Simulation summary

Task: estimate the DFT-r2SCAN result for BaCa3Hg4 (P4/mmm).
Answer: resistivity at 300 K of a square wire 8 nm wide in r2SCAN 25.4 μΩ cm

Q: What does DFT-r2SCAN give for ordered Mg0.4Zn0.6Pt (Pmmm, no. 47)?
A: The volume is 14.6 Å³/atom.